Calculated properties

formula & system & theory & remark & result \\
\hline
a-GaZnO (Ga:Zn = 5:1) & O atom (bonded to 2 Ga and 2 Zn; 3.90 Å from the defect) at an O vacancy (charge 0; the missing O was bonded to 3 Ga; nearest metals Ga at 1.3 Å, Ga at 1.4 Å, Ga at 3.0 Å, Ga at 3.2 Å and Ga at 3.5 Å) & r²SCAN & not checked against measurements; a learned potential made the glass; includes a lasting rearrangement of the glass; with the core hole its sign may differ & initial-state oxygen 1s core-electron binding energy minus its mean value in the film without defects -0.52 eV; initial-state contribution to the O 1s binding energy shift, referenced to the same atom with no defect present -0.06 eV \\
bilayer of MoSiGeN4 (N-Ge-N-Mo-N-Si-N from the bottom) on MoSiGeN4 (N-Si-N-Mo-N-Ge-N from the bottom) in AbBcBbA CbBaBbC stacking & stacking sequence read from the bottom up, capital letters denote anions & rev-vdW-DF2 & not checked against measurements & VBM energy with the top-side vacuum level set to zero -5.312 eV; conduction band minimum relative to the top vacuum level -4.060 eV \\